| Formula | Symmetry | Case | Functional | Remark | Result |
|---|---|---|---|---|---|
| gas-phase transition state leading from SiCl$_3$(CH$_2$CH$_2$CH$_3$) + SiH(OSiH$_3$)$_3$ to SiHCl$_2$(CH$_2$CH$_2$CH$_3$) + SiCl(OSiH$_3$)$_3$ | - | singlet path; second reactant: a molecular model of a hydride; surface modeled: silica | ωB97X-D3(BJ) | - | forming Si–Cl bond length 2.55 Å; Mayer bond order of the developing silicon–chlorine bond 0.43 |
| 4H-silicon carbide | P6$_3$mc | carbon monovacancy ($\mathrm{V_{C}}$), minimum-energy configuration at every charge state | HSE06 | it may have changed its form; not checked against measurements | (+2/+1) charge transition level above the VBM at -2% biaxial strain in the (001) plane 1.430 eV |
| decomposition of adsorbed Rh(CH$_3$)(CO)$_2$ to adsorbed Rh(CO)$_2$ and adsorbed CH$_3$ on the Rh(111) surface | - | - | RPBE//rev-vdW-DF2 | - | activation energy from the adsorbed reactant 0.44 eV |
| pseudomorphic W overlayer on Nb(110) | - | - | rev-vdW-DF2 | the same calculation in r2SCAN+rVV10 missed its lab check on wetting | formation energy per atom of monolayer 1 relative to the unstrained bulk metal (negative = wetting) 0.52 eV; differential formation energy per atom of monolayer 2 (reference: unstrained bulk metal) 0.04 eV; differential formation energy per atom of monolayer 3 (reference: unstrained bulk metal) 0.09 eV; change in surface energy on adding the first monolayer, relative to the bulk metal 1.09 J/m2; binding energy per atom of the first monolayer relative to free atoms (positive = bound) 8.21 eV; energy cost per atom of placing the first monolayer in the second layer, with the substrate's top layer above it -0.52 eV |
| gas-phase dissociative ionization e⁻ + SnMe2(SiH3) → SnMe(SiH3)⁺ (rearranged) + CH3 + 2 e⁻ | - | - | PBE0-D3(BJ)//ωB97X-D3(BJ) | not checked against measurements | reaction threshold energy from thermochemistry at 0 K 8.90 eV |
| amorphous InGaZnO$_4$ generated with a cooling rate of 270 K/ps | - | O atom (bonded to 4 In; to 3 In without the defect; 3.35 Å from the defect) at an O vacancy (charge 0; the missing O was bonded to 1 In, 1 Ga and 2 Zn; nearest metals Ga at 1.5 Å, In at 1.9 Å, Zn at 2.2 Å, Zn at 2.5 Å and In at 3.5 Å) | r2SCAN | not checked against measurements; a learned potential made the glass; with the core hole its sign may differ | ΔE$_B$(O 1s, initial state) with respect to the pristine-film O average -0.10 eV; initial-state O 1s core-level shift (CLS) from the same atom's binding energy in the pristine structure 0.01 eV |
| pair of neutral Cr and Br atoms in vacuum | - | ΔE = E$_{pair}$ − ΣE_atom, lowest electronic state identified | scalar-relativistic LDA | not checked against measurements | E$_{int}$ at R = 2 Å -3.296 eV |
| the gas-phase reaction Al(C2H5)2(dmap) → Al(CH3N(CH3)CHCH(CH3)O)(C2H5) + C2H6 | - | dmap: 1-dimethylamino-2-propoxide | ωB97M(2)//PBE0-D3(BJ) | not checked against measurements | 298 K enthalpy of reaction 156.1 kJ mol⁻¹ |
| quartz (silica) | P3$_2$21 | arsenic incorporated on the silicon sublattice next to carbon incorporated on the oxygen sublattice ($\mathrm{As_{Si}}$–$\mathrm{C_{O}}$), charge 0, spin 1/2, about C1 symmetry, nucleus: O with 1 Si at 1.61 Å and 1 As at 1.80 Å, 2.74 Å from the atom with the most spin | HSE06 | - | oxygen-17 hyperfine interaction tensor eigenvalue closest to zero -9.07 MHz; principal component of A(¹⁷O) with the second-largest magnitude -10.0 MHz; largest-magnitude principal value of the ¹⁷O hyperfine tensor -25.3 MHz; A$_{iso}$^core(¹⁷O) 3.73 MHz |
| ordered GeSe$_{0.75}$S$_{0.25}$ | P$\bar{1}$ | chlorine incorporated on the sulfur sublattice ($\mathrm{Cl_{S}}$), ordered alloy, at the chemical-potential limit that minimizes the defect formation energy, μ_Cl = -1.44 eV and μ_S = -0.6 eV referenced to the elements | r2SCAN+rVV10 with HSE06 band edges | not checked against measurements | formation energy in the +1 charge state with the Fermi level at the valence band maximum 0.12 eV; defect formation energy E^f for a mid-gap Fermi level 0.85 eV |
| surface reaction Al(C2H5)3I* + TiI3* → Al(C2H5)2I* + Ti(C2H5)I3* on the Al-terminated γ-TiAl(110) surface | - | - | harmonic transition-state theory on r2SCAN+rVV10//rev-vdW-DF2 | the same calculation in rev-vdW-DF2 missed its lab check on barriers; the energy of spin polarization is rev-vdW-DF2's; the program warned about an electronic state; only an estimate, as no saddle converged; the slab's lower magnetic state isn't used | log10 of the forward rate constant in s⁻¹ at 200 °C, per site at unit coverages 7.2; log10 of the forward rate constant in s⁻¹ at 300 °C, per site at unit coverages 7.8; log10 of the forward rate constant in s⁻¹ at 400 °C, per site at unit coverages 8.2; log10(k$_{rev}$/s⁻¹) at 300 °C, per site at unit coverages 3.7 |
| bare TiN (100) substrate | - | C atom (in C3H5O2; bonded to 3 H and C) of reacted EtCOOH (split into C3H5O2 (on Ti) and H (on Ti)), surface concentration Γ = 0.86 nm⁻² | r2SCAN ΔSCF on r2SCAN+rVV10 geometries | not checked against measurements; other products may be lower; the hole is probably overscreened in this small cell; a charge-transfer final state, so the main line may lie higher | ΔBE (C 1s, adsorbate-free surface WF added) vs. C bonded to 3 H and C in EtCOOH gas -1.97 eV; final-state (screening) part of the C 1s shift (relative to C bonded to 3 H and C in gaseous EtCOOH, after adding the adsorbate-free surface's work function) -1.14 eV |
| Si(100)-(2×1), with one Cl on each dimer atom | - | reaction SiH3Me → SiH2Me* + H* (opening one of the surface's Si-Si bonds; SiH3Me = methylsilane), 1.18 nm² cell, gas at 10 Pa | transition-state theory on rev-vdW-DF2//r2SCAN+rVV10 | this method missed its lab check on sticking probabilities; a higher saddle may lie on the way; the product can fall back, so it assumes a further step that takes 1 s; with estimated vibrations | log10 of the net rate per site in s⁻¹ at 150 °C, for this reaction in the absence of competing ones -22.5; log10 of the net rate per site in s⁻¹ at 250 °C, for this reaction in the absence of competing ones -20.0; log10 of the net rate per site in s⁻¹ at 350 °C, for this reaction in the absence of competing ones -18.9; log10 of the net rate per site in s⁻¹ at 450 °C, for this reaction in the absence of competing ones -18.0 |
| reaction MoBr(CO)2(g) → Mo(CO)2(g) + Br(g) | - | - | r2SCAN-D4//ωB97X-D3(BJ) | not checked against measurements; a ground state's spin is unsure | ΔE$_{diss}$(0 K) 3.75 eV |
| substitutional W on the Ru site in amorphous Ru$_{37}$Ta$_{37}$N$_{26}$ | - | unweighted average over sites | r2SCAN | a learned potential made the glass | atoms-in-molecules (AIM) charge on W 0.28 e; volume of the Bader basin of W 16.3 Å³; W magnetic moment 0.0 μ_B; nearest-neighbour distance from W 2.27 Å |
| dissociative electron attachment to gas-phase MoO$_2$H yielding H⁻ and MoO$_2$ | - | - | B2GP-PLYP-D3(BJ)//ωB97X-D3(BJ) | not checked against measurements | reaction threshold energy from thermochemistry at 0 K 2.51 eV |
| the aqueous equilibrium [VO2(OH)2]⁻ + C6H6O2 ⇌ [VO2(C6H5O2)(OH)]⁻ + H2O | - | ligand, in any protonation state: catecholate | PBE0-D3(BJ)/SMD//B3LYP-D4 with 12 explicit outer waters | not checked against measurements, and ωB97M-V/SMD's mean absolute error on binding constants is 1.8 log units | logarithmic equilibrium constant log K at 25 °C 0.1 |
| the gas-phase dissociative electron attachment e⁻ + nBu → nPr⁻ + CH2 | - | parent molecule: butyl radical | r2SCAN-D4//ωB97X-D3(BJ) | not checked against measurements | reaction threshold energy from thermochemistry at 0 K 4.16 eV |
| germanium | - | nitrogen-vacancy complex ($\mathrm{N_{Ge}}$–$\mathrm{V_{Ge}}$), total magnetic moment 1 μB for q = 0 and 0 μB for q = -1 | DD-r2SCAN | the spin is unsure; a lower electronic state was found; other motions may carry the capture; depends on the cell's size; such barriers missed their lab check, and real ones can be far lower | Marcus activation energy for electron capture by the defect in charge state 0 0.51 eV |
| V_O+2Cl near the interface of a-SiO$_2$ on a-InGaZnO$_4$ (model 2) | - | a-InGaZnO$_4$ side of interface 1, d = 1.2 Å | r2SCAN | one site in one model; one charge is only metastable; includes a wider rearrangement of the stack; the same calculation in HSE06 missed its lab check | Fermi level above the amorphous InGaZnO$_4$ VBM at which charge states +1 and 0 have equal formation energy -0.18 eV |
| clean monoclinic ZrO$_2$(001) surface | - | surface Zr atom (bonded to 6 O; 1.1 Å below the surface's top heavy atom; one of 4 alike) | r2SCAN on r2SCAN+rVV10 geometries | the surface is metastable, as it has a lower form | ground-state Bader charge of Zr 2.60 e; q$_{Bader}$(Zr) with the core hole (hole charge included) 2.65 e |
| OH-terminated amorphous Ta$_2$O$_5$ (4.7 OH nm⁻²) | - | H2 adsorbed on a full inhibitor layer of bis(dimethylamino)dimethylsilane (bound by SiMe2(NMe2)2 + H* → SiC4H12N* + C2H7N; 3.1 per nm²), in-plane cell area 1.27 nm², pressure of the gas 10 Pa | transition-state theory on rev-vdW-DF2//r2SCAN+rVV10 | r2SCAN+rVV10 missed its lab check on layers' densities and losses; one patch of a glass that a learned potential made; the slab has a lower form | log10 of the equilibrium fractional coverage by the intact molecule at 250 °C, ignoring reactions -6.6 |
| lone N ad-atom on Cu(100) | - | - | transition-state theory on PBEsol with r2SCAN+rVV10's prefactor | the same calculation in r2SCAN+rVV10 missed its lab check on barriers | surface-diffusion hop rate per path, lowest-barrier direction, 25 °C 4.7e-17 s⁻¹; surface-diffusion hop rate per path, lowest-barrier direction, 100 °C 3.6e-11 s⁻¹; surface-diffusion hop rate per path, lowest-barrier direction, 250 °C 0.00018 s⁻¹; surface-diffusion hop rate per path, lowest-barrier direction, 400 °C 0.96 s⁻¹ |
| TiSi2 | Fddd | free-standing 1.7 nm thick (001) film, with a the shortest axis and c the longest, 8 atomic layers, with 5.1 H atoms/nm² adsorbed in an ordered layer on the top face | RPBE on rescaled r2SCAN geometries | not checked against measurements | adsorption energy per H atom relative to ½ H$_2$ (negative = bound, no ZPE) -0.03 eV |